Computed values

Crystal  Symmetry  System  Theory  Remark  γ_surf [J/m2]
Cd6GaCr16GeAsS31  Cm, monoclinic  (11-1)-oriented surface  r²SCAN  may be polar  0.84
Zr5N6  Cmcm, orthorhombic  (001)-oriented surface  r²SCAN  -  1.43
Al2IrO6  P-31c, trigonal  (10-12)-oriented surface  r²SCAN  -  1.27
MgCrN2  R-3m, rhombohedral  (10-14)-oriented surface  r²SCAN  -  0.95